Computed values

LAK on r2SCAN geometries run on amorphous-phase InGaZnO₄, O atom (bonded to 2 In and 1 Ga; to 3 In and 1 Ga without the defect; 2.49 Å from the defect) at an O vacancy (charge 0; the missing O was bonded to 3 In and 1 Ga; nearest metals In at 1.7 Å, In at 2.2 Å, Ga at 2.2 Å, In at 2.3 Å and Ga at 3.5 Å) (remark: such values missed their lab check; a learned potential made the glass; it may ionize in a larger cell) finished: C_Q(¹⁷O) = 6.06 MHz